Calculated properties

[PET-OMat-S (machine-learned potential)] Ag2BC2 (No. 139): elastic constant C44 = 7.27 GPa, Poisson's ratio (Hill average) = 0.387
[HSE] ZrAgAl (No. 187), +1.5% [0001] uniaxial strain (remark: without LO-TO splitting): highest zone-center phonon = 307 cm⁻¹
[r2SCAN+D3(BJ)] Bi2OS2 (No. 129): lowest optical phonon at the zone centre (negative if imaginary) = 24.72 cm⁻¹
[SevenNet-0 (machine-learned potential)] BaHfAs2O8 (No. 12): shear modulus (Hill average) = 29.56 GPa, Young's modulus (Hill average) = 73.90 GPa, Poisson's ratio (Hill average) = 0.250, longitudinal speed of sound in a polycrystal = 4.239 km/s, transverse speed of sound in a polycrystal = 2.447 km/s, elastic Debye temperature = 316.8 K
[PET-OMAD-S (machine-learned potential)] W4Si7Ge (No. 44): formation energy = -0.38 eV per atom
[HSE] LaNiCuGa (No. 160), -1.5% [1-100] uniaxial strain: computed band gap = 0.00 eV
[GGA-PBEsol] Co2PdPt5 (No. 139), -1.2% [001] uniaxial strain (remark: without LO-TO splitting): highest zone-center phonon = 248 cm⁻¹
[HSE12] Cs2HgGeCl6 (No. 225): computed smallest direct gap = 2.669 eV, hole mass (harmonic mean over directions) = 0.468 m_e
[BEEF-vdW] LiBeAs (No. 186) (remark: doubtful: the result may have an error that comes from the set-up or the analysis): lowest optical phonon at the zone centre (negative if imaginary) = 100.5 cm⁻¹
[MS-PBEl] MgCd2HgS4 (Pm), -1.2% uniaxial strain along [001]: energy relative to the unstrained cell = 0.628 meV/atom, uniaxial stress, positive in tension = -0.579 GPa
[GGA-PBEsol] Sc2NbGaC (No. 123): elastic constant C33 = 356.7 GPa, elastic constant C44 = 79.22 GPa, Poisson's ratio (Hill average) = 0.222, longitudinal speed of sound in a polycrystal = 6.936 km/s, transverse speed of sound in a polycrystal = 4.148 km/s, elastic Debye temperature = 537.5 K
[GGA-PBEsol] BaNiCu (No. 187): elastic Debye temperature = 229.2 K